{"compound": "intermetallic NaPb3", "space_group": "Pm-3m, #221", "method": "PET-MAD-S 1.6 (machine-learned potential)", "formation enthalpy [eV/atom]": -0.16}